Computed values

1. ZB gallium arsenide, Ga-site vacancy complexed with Si substituting for As, charge -1, spin 1/2, about Cs symmetry, nucleus: As with 4 Ga at 2.45 to 2.47 Å, 3.99 Å from the atom with the most spin, mean of 2 alike: DFT-HSE06 (remark: this charge is never the stable one; the isotropic part lacks core polarization; in a test radical the isotropic part was over 25% off the all-electron value) ⁷⁵As isotropic hyperfine coupling constant a<sub>iso</sub> 38.9 MHz, b(⁷⁵As) (anisotropic hf term, A∥ = a + 2b) 16.6 MHz
2. hexagonal gallium nitride, Zn substituting for Ga complexed with As substituting for N, charge 0, spin 1/2, about Cs symmetry, nucleus: As with 3 Ga at 2.28 to 2.29 Å and 1 Zn at 2.37 Å, part of the defect and with the most spin: DFT-HSE06 (remark: the isotropic part lacks core polarization; in a test radical the isotropic part was over 25% off the all-electron value) ⁷⁵As isotropic hyperfine coupling constant a<sub>iso</sub> 89.0 MHz, b(⁷⁵As) (anisotropic hf term, A∥ = a + 2b) 195 MHz
3. diamond (carbon), substitutional Mg complexed with substitutional As, charge 0, spin 1/2, about C3v symmetry, nucleus: As with 3 C at 1.83 to 1.84 Å and 1 Mg at 2.19 Å, part of the defect and with the most spin: DFT-HSE06 (remark: the isotropic part lacks core polarization; in a test radical the isotropic part was over 25% off the all-electron value) ⁷⁵As isotropic hyperfine coupling constant a<sub>iso</sub> 2506 MHz, b(⁷⁵As) (anisotropic hf term, A∥ = a + 2b) 107 MHz